Li3CaY12O12N4 (space group Im-3m); r²SCAN, for the best-conducting or the mean polarisation; first plasmon energy Ep (best-conducting or mean polarisation): 2.51 eV
Ga2AlV3O12 (space group C2/m); r²SCAN+U; mean atomic volume: 11.1 Å³/atom
Cs2Au6Br(0001) surface (space group P-3), same orientation, cut at a different position; r²SCAN+rVV10; specific surface energy: 0.57 J/m2
Bi2Se2S (space group Pnma); DFT (r2SCAN); mean atomic volume: 28.8 Å³/atom
BiIrTe6(11-20) surface (space group R-3); DFT (r2SCAN); specific surface energy: 0.29 J/m2
SnP (space group I4mm); DFT (r2SCAN); magnetic moment: 0.00 μB per atom
LiAuGe2Cl6(100) surface (space group Pa-3); DFT (r2SCAN); ionization potential (IP): 7.69 eV
ZnCo2Se4 (space group P3m1); r²SCAN+rVV10; mean atomic volume: 20.3 Å³/atom
Rb2BaCu (space group P-3m1); DFT-LDA; shear modulus μ: 3 GPa; modulus of elasticity in tension: 9 GPa
Li2InI3 (space group Cmcm); vdW-DF3-opt2; heat of formation: -0.97 eV/atom
SrPbHg6Ti8O24 (space group R-3); Meep, on r²SCAN with the gap of HSE06; efficiency η of a metalens zone (λ = 633 nm): 64 %
Ca2Y4Te5Cl2 (space group R-3m); r²SCAN+rVV10; reflectivity difference ΔR between polarisations at λ = 555 nm: 17 points
ZrOS (space group R-3m); hybrid DFT (HSE06); calculated Eg^dir: 3.29 eV; theoretical density: 4.19 g/cm^3; E_hull (compound itself excluded from the hull): 64 meV atom⁻¹ [lab value: ZrOS (phase not stated): density = 4.87 g/cm³]
MgZnTe3 (space group Pnma); r²SCAN+rVV10; K0: 42 GPa
Hf4NbN5 (space group I4/m); DFT (PBEsol); Allen–Dynes logarithmic average frequency: 21.2 meV; defect-free London length λL: 39 nm; ξ_clean: 113 nm; relative width of the superconducting gap distribution on the Fermi surface: 66 %; λep⟨(ħω)²⟩: 796 meV²
MnPd8 (space group I4/mmm); DFT (r2SCAN); magnetic moment: 0.73 μB per atom
Nd4Cd15S21 (space group P31m); Meep, on r²SCAN with the gap of HSE06; wire-grid PER at 193 nm: 38.6 dB; wire-grid transmission for the passed polarisation at 193 nm: 26 %
Ir7Pt9BeSi7 (space group R3m); DFT (r2SCAN); K0: 250 GPa
CrMoSiO6 (space group P42nm); r²SCAN+U; calculated Eg^dir: 1.41 eV
Be2PtS3 (space group P-4m2); hybrid DFT (HSE06); calculated Eg^dir: 2.45 eV; calculated energy gap including spin-orbit interaction: 2.27 eV; E_hull (compound itself excluded from the hull): 12 meV atom⁻¹
maricite-type NaNiPO4; r²SCAN+U; shear modulus μ: 50 GPa; modulus of elasticity in tension: 130 GPa
NaCuAl2Te4 (space group I-42m); r²SCAN+rVV10; theoretical density: 4.50 g/cm^3; E_hull (compound itself excluded from the hull): 84 meV atom⁻¹; cohesion energy: 3.37 eV/atom
RuIr4Te6Se4 (space group C2/m); r²SCAN+rVV10; mean atomic volume: 22.5 Å³/atom
InGeSe (space group R-3m), carriers: electrons, per-atom: 0.05; DFT (r2SCAN); SC transition temperature (r2SCAN, electron-doped, 0.05 e⁻/atom): 5.3 K; superconducting Tc from an anisotropic r2SCAN calculation with 0.05 extra electrons/atom: 5.5 K; r2SCAN electron-phonon coupling constant λ at a doping of 0.05 electrons per atom: 1.00; ω_log (r2SCAN, electron doping of 0.05 e/atom): 6.7 meV